| Crystal | Symmetry | Theory | Wavelength of the reflectance dip [nm] | Reflectance R(λ_dip) [%] |
|---|---|---|---|---|
| V₈Os | I4/mmm, tetragonal | DFT-r2SCAN | 440 | 53 |
| Mg₄Ni₅Bi₄ | R3m, rhombohedral | DFT-r2SCAN | 620 | 36 |
| Ba2Pt2Cu | Immm | DFT-r2SCAN | 470 | 40 |
| Ti₂CuGa₃ | Cm, monoclinic | DFT-r2SCAN | 530 | 42 |
| Sc₃Ni₄Zn | R3̄m, rhombohedral | DFT-r2SCAN | 470 | 39 |
| La₂PtS | R3̄m, rhombohedral | r2SCAN+rVV10 | 580 | 13 |
| Y₂CuGa | Fm3̄m, cubic | DFT-r2SCAN | 530 | 45 |
| Zr₉Pd₁₁ | I4/m, tetragonal | DFT-r2SCAN | 420 | 40 |
| TiNiRhPd | Pmmm, orthorhombic | DFT-r2SCAN | 400 | 65 |
| Pd₂Te₃ | R3̄c, rhombohedral | r2SCAN+rVV10 | 660 | 58 |
| Co₂CuAl₃ | P4/mmm, tetragonal | DFT-r2SCAN | 460 | 39 |
| YNb₂Ru₂ | I4/mmm, tetragonal | DFT-r2SCAN | 510 | 46 |